Calculated properties

compound & theory & remark & result \\
\hline
amorphous Si$_{0.36}$Al$_{0.35}$Hf$_{0.29}$O$_{1.33}$N$_{0.33}$ & r²SCAN+rVV10 & a learned potential made the glass; this method failed its lab check; its conductivities tend to be low & κ$_{AF}$(600 K) 0.998 W m-1 K-1 \\
amorphous Zn$_{0.76}$Mg$_{0.24}$O & r²SCAN+rVV10 & a learned potential made the glass; this method failed its lab check; its conductivities tend to be low & κ$_{AF}$(100 K) 0.459 W m-1 K-1; κ$_{AF}$(150 K) 0.595 W m-1 K-1; κ$_{AF}$(200 K) 0.688 W m-1 K-1; κ$_{AF}$(250 K) 0.752 W m-1 K-1; κ$_{AF}$(400 K) 0.848 W m-1 K-1; κ$_{AF}$(500 K) 0.876 W m-1 K-1 \\
amorphous Si$_{0.54}$Zr$_{0.25}$Al$_{0.21}$O$_{0.74}$N$_{0.77}$ & r²SCAN+rVV10 & a learned potential made the glass; this method failed its lab check; its conductivities tend to be low & κ$_{AF}$(600 K) 1.22 W m-1 K-1 \\
amorphous Hf58La23Si14Al5 oxynitride with 50% N & r²SCAN+rVV10 & a learned potential made the glass; this method failed its lab check; its conductivities tend to be low & κ$_{AF}$(600 K) 0.823 W m-1 K-1 \\
amorphous Al$_2$O$_3$-SiO$_2$-Y$_2$O$_3$ (39.6 mol% Al$_2$O$_3$ and 9.7 mol% Y$_2$O$_3$, balance SiO$_2$) & r²SCAN+rVV10 & a learned potential made the glass; this method failed its lab check; its conductivities tend to be low & κ$_{AF}$(600 K) 1.23 W m-1 K-1 \\
amorphous Hf53Ba35Zr12 oxide & r²SCAN+rVV10 & a learned potential made the glass; this method failed its lab check; its conductivities tend to be low & κ$_{AF}$(100 K) 0.330 W m-1 K-1; κ$_{AF}$(150 K) 0.429 W m-1 K-1; κ$_{AF}$(200 K) 0.502 W m-1 K-1; κ$_{AF}$(250 K) 0.554 W m-1 K-1; κ$_{AF}$(400 K) 0.635 W m-1 K-1; κ$_{AF}$(500 K) 0.659 W m-1 K-1 \\
amorphous Si$_{0.38}$C$_{0.62}$ (mass density 2.324 g cm⁻³) & r²SCAN+rVV10 & a learned potential made the glass; this method failed its lab check; its conductivities tend to be low & κ$_{AF}$(600 K) 1.24 W m-1 K-1 \\
amorphous As$_{50}$Te$_{33}$Sb$_{17}$ & r²SCAN+rVV10 & a learned potential made the glass; this method failed its lab check; its conductivities tend to be low & κ$_{AF}$(100 K) 0.139 W m-1 K-1; κ$_{AF}$(150 K) 0.145 W m-1 K-1; κ$_{AF}$(200 K) 0.147 W m-1 K-1; κ$_{AF}$(250 K) 0.148 W m-1 K-1; κ$_{AF}$(400 K) 0.150 W m-1 K-1; κ$_{AF}$(500 K) 0.150 W m-1 K-1 \\
amorphous Si$_{0.45}$N$_{0.27}$H$_{0.28}$ (mass density 1.981 g cm⁻³) & r²SCAN+rVV10 & a learned potential made the glass; this method failed its lab check; its conductivities tend to be low & κ$_{AF}$(600 K) 0.675 W m-1 K-1 \\
amorphous Y$_2$O$_3$-Al$_2$O$_3$-ZrO$_2$-HfO$_2$ (16.8 mol% ZrO$_2$, 15.1 mol% HfO$_2$ and 9.2 mol% Al$_2$O$_3$, balance Y$_2$O$_3$) & r²SCAN+rVV10 & a learned potential made the glass; this method failed its lab check; its conductivities tend to be low & κ$_{AF}$(600 K) 1.02 W m-1 K-1 \\
amorphous Zn60Ga15Sn14In11 oxide & r²SCAN+rVV10 & a learned potential made the glass; this method failed its lab check; its conductivities tend to be low & κ$_{AF}$(600 K) 0.921 W m-1 K-1 \\
amorphous TiO$_2$-ZrO$_2$-SiO$_2$ (27 mol% ZrO$_2$ and 8 mol% SiO$_2$, balance TiO$_2$) & r²SCAN+rVV10 & a learned potential made the glass; this method failed its lab check; its conductivities tend to be low & κ$_{AF}$(600 K) 1.35 W m-1 K-1 \\
amorphous K$_2$O-doped SiO$_2$ (14.3 mol% K$_2$O) & r²SCAN+rVV10 & a learned potential made the glass; the cells have voids; this method failed its lab check; its conductivities tend to be low & κ$_{AF}$(600 K) 0.780 W m-1 K-1 \\
amorphous Si46Mg22Al17Zr15 oxide & r²SCAN+rVV10 & a learned potential made the glass; this method failed its lab check; its conductivities tend to be low & κ$_{AF}$(600 K) 1.10 W m-1 K-1 \\
amorphous In$_{0.64}$Sn$_{0.29}$Ga$_{0.07}$O$_{1.645}$ & r²SCAN+rVV10 & a learned potential made the glass; this method failed its lab check; its conductivities tend to be low & κ$_{AF}$(600 K) 0.884 W m-1 K-1 \\
amorphous S$_{28}$Te$_{26}$Sb$_{24}$Se$_{22}$ & r²SCAN+rVV10 & a learned potential made the glass; this method failed its lab check; its conductivities tend to be low & κ$_{AF}$(600 K) 0.158 W m-1 K-1 \\
amorphous Ta$_2$O$_5$-Al$_2$O$_3$-ZrO$_2$-BaO (29.3 mol% ZrO$_2$, 14.6 mol% Al$_2$O$_3$ and 8.1 mol% BaO, balance Ta$_2$O$_5$) & r²SCAN+rVV10 & a learned potential made the glass; this method failed its lab check; its conductivities tend to be low & κ$_{AF}$(100 K) 0.366 W m-1 K-1; κ$_{AF}$(150 K) 0.501 W m-1 K-1; κ$_{AF}$(200 K) 0.600 W m-1 K-1; κ$_{AF}$(250 K) 0.673 W m-1 K-1; κ$_{AF}$(400 K) 0.800 W m-1 K-1; κ$_{AF}$(500 K) 0.843 W m-1 K-1 \\
amorphous HfO$_2$-SrO-SiO$_2$-ZrO$_2$ (19 mol% SrO, 18 mol% SiO$_2$ and 11 mol% ZrO$_2$, balance HfO$_2$) & r²SCAN+rVV10 & a learned potential made the glass; this method failed its lab check; its conductivities tend to be low & κ$_{AF}$(600 K) 0.771 W m-1 K-1 \\
amorphous B$_{0.1}$C$_{0.75}$H$_{0.15}$ (mass density 2.943 g cm⁻³) & r²SCAN+rVV10 & a learned potential made the glass; the glass is under strong stress; this method failed its lab check; its conductivities tend to be low & κ$_{AF}$(100 K) 0.460 W m-1 K-1; κ$_{AF}$(150 K) 0.898 W m-1 K-1; κ$_{AF}$(200 K) 1.35 W m-1 K-1; κ$_{AF}$(250 K) 1.77 W m-1 K-1; κ$_{AF}$(400 K) 2.67 W m-1 K-1; κ$_{AF}$(500 K) 3.04 W m-1 K-1 \\
amorphous Al51La33Ta16 oxide & r²SCAN+rVV10 & a learned potential made the glass; this method failed its lab check; its conductivities tend to be low & κ$_{AF}$(100 K) 0.376 W m-1 K-1; κ$_{AF}$(150 K) 0.530 W m-1 K-1; κ$_{AF}$(200 K) 0.645 W m-1 K-1; κ$_{AF}$(250 K) 0.728 W m-1 K-1; κ$_{AF}$(400 K) 0.867 W m-1 K-1; κ$_{AF}$(500 K) 0.911 W m-1 K-1 \\
amorphous Zn32Al25In25Zr18 oxide & r²SCAN+rVV10 & a learned potential made the glass; this method failed its lab check; its conductivities tend to be low & κ$_{AF}$(600 K) 0.944 W m-1 K-1 \\
amorphous HfO$_2$-BaO (35 mol% BaO, balance HfO$_2$) & r²SCAN+rVV10 & a learned potential made the glass; this method failed its lab check; its conductivities tend to be low & κ$_{AF}$(600 K) 0.688 W m-1 K-1 \\
amorphous C58H42 at 1.944 g/cm³ & r²SCAN+rVV10 & a learned potential made the glass; the glass is under strong stress; this method failed its lab check; its conductivities tend to be low & κ$_{AF}$(600 K) 1.58 W m-1 K-1 \\
amorphous Al$_{0.5}$Y$_{0.5}$O$_{0.93}$N$_{0.38}$ & r²SCAN+rVV10 & a learned potential made the glass; this method failed its lab check; its conductivities tend to be low & κ$_{AF}$(600 K) 1.05 W m-1 K-1 \\